Calculated properties

At the r²SCAN+rVV10 level, Na5TaS4Br2 (Amm2) shows an electric field gradient (EFG) Vzz at tantalum nuclei of -8.45 ×10²¹ V/m², an electric field gradient asymmetry η at the tantalum nucleus of 0.09, a Ta quadrupolar coupling constant CQ (absolute value) of 647 MHz, a max. NQR freq. (Ta) of 139 MHz, an electric field gradient (EFG) Vzz at bromine nuclei of 5.30 ×10²¹ V/m² and an electric field gradient asymmetry η at the bromine nucleus of 0.35. At the r²SCAN+rVV10 level, BaAu2SnSb (I-4m2) shows an electric field gradient (EFG) Vzz at antimony nuclei of -16.0 ×10²¹ V/m², an electric field gradient asymmetry η at the antimony nucleus of 0.00, a Sb quadrupolar coupling constant CQ (absolute value) of 210 MHz and a max. NQR freq. (Sb) of 63.1 MHz. According to r2SCAN, YRhZn11 (C2/m) has an electric field gradient (EFG) Vzz at yttrium nuclei of -4.39 ×10²¹ V/m², an electric field gradient asymmetry η at the yttrium nucleus of 0.15, an electric field gradient (EFG) Vzz at rhodium nuclei of -1.35 ×10²¹ V/m² and an electric field gradient asymmetry η at the rhodium nucleus of 0.01. At the r²SCAN+rVV10 level, RuSnSb6 (C2/m) shows an electric field gradient (EFG) Vzz at ruthenium nuclei of -1.64 ×10²¹ V/m², an electric field gradient asymmetry η at the ruthenium nucleus of 0.71, a Ru quadrupolar coupling constant CQ (absolute value) of 18.3 MHz, a max. NQR freq. (Ru) of 5.08 MHz, an electric field gradient (EFG) Vzz at tin nuclei of -3.38 ×10²¹ V/m² and an electric field gradient asymmetry η at the tin nucleus of 0.97. At the r2SCAN level, Sn6NbOF15 (Cc) shows an electric field gradient (EFG) Vzz at niobium nuclei of -5.79 ×10²¹ V/m², an electric field gradient asymmetry η at the niobium nucleus of 0.18, a Nb quadrupolar coupling constant CQ (absolute value) of 44.8 MHz, a max. NQR freq. (Nb) of 7.44 MHz, an electric field gradient (EFG) Vzz at oxygen nuclei of -2.76 ×10²¹ V/m² and an electric field gradient asymmetry η at the oxygen nucleus of 0.84. According to r2SCAN, La6Rh3Zn (P21/m) has an electric field gradient (EFG) Vzz at zinc nuclei of -5.13 ×10²¹ V/m², an electric field gradient asymmetry η at the zinc nucleus of 0.26, a Zn quadrupolar coupling constant CQ (absolute value) of 15.1 MHz and a max. NQR freq. (Zn) of 4.48 MHz. At the r2SCAN level, Tl2Pd3(P2O7)2 (Imma) shows an electric field gradient (EFG) Vzz at thallium nuclei of -6.24 ×10²¹ V/m², an electric field gradient asymmetry η at the thallium nucleus of 0.66, an electric field gradient (EFG) Vzz at phosphorus nuclei of 4.83 ×10²¹ V/m² and an electric field gradient asymmetry η at the phosphorus nucleus of 0.11. According to r²SCAN+rVV10, Sr3CaSb2S (Immm) has an electric field gradient (EFG) Vzz at calcium nuclei of -5.67 ×10²¹ V/m², an electric field gradient asymmetry η at the calcium nucleus of 0.14, a Ca quadrupolar coupling constant CQ (absolute value) of 5.59 MHz, a max. NQR freq. (Ca) of 1.20 MHz, an electric field gradient (EFG) Vzz at antimony nuclei of -10.1 ×10²¹ V/m² and an electric field gradient asymmetry η at the antimony nucleus of 0.90. At the r²SCAN+rVV10 level, RbAg3HfSe4 (P-43m) shows an electric field gradient (EFG) Vzz at rubidium nuclei of 0.00 ×10²¹ V/m², an electric field gradient (EFG) Vzz at silver nuclei of -3.81 ×10²¹ V/m², an electric field gradient asymmetry η at the silver nucleus of 0.00, an electric field gradient (EFG) Vzz at hafnium nuclei of 0.00 ×10²¹ V/m², an electric field gradient (EFG) Vzz at selenium nuclei of -12.8 ×10²¹ V/m² and an electric field gradient asymmetry η at the selenium nucleus of 0.00. At the r2SCAN level, LaGa3 (P63/mmc) shows an electric field gradient (EFG) Vzz at lanthanum nuclei of -2.25 ×10²¹ V/m², an electric field gradient asymmetry η at the lanthanum nucleus of 0.00, a La quadrupolar coupling constant CQ (absolute value) of 11.2 MHz, a max. NQR freq. (La) of 2.40 MHz, an electric field gradient (EFG) Vzz at gallium nuclei of -1.39 ×10²¹ V/m² and an electric field gradient asymmetry η at the gallium nucleus of 0.57. According to r²SCAN+rVV10, C8H6BrNS2 (P21) has an electric field gradient (EFG) Vzz at nitrogen nuclei of -7.26 ×10²¹ V/m², an electric field gradient asymmetry η at the nitrogen nucleus of 0.30, a N quadrupolar coupling constant CQ (absolute value) of 3.59 MHz, a max. NQR freq. (N) of 2.96 MHz, an electric field gradient (EFG) Vzz at bromine nuclei of 73.4 ×10²¹ V/m² and an electric field gradient asymmetry η at the bromine nucleus of 0.08. At the r²SCAN+rVV10 level, C9H7ClN2O2 (P-1) shows an electric field gradient (EFG) Vzz at chlorine nuclei of 35.3 ×10²¹ V/m², an electric field gradient asymmetry η at the chlorine nucleus of 0.10, a Cl quadrupolar coupling constant CQ (absolute value) of 69.8 MHz and a max. NQR freq. (Cl) of 34.9 MHz.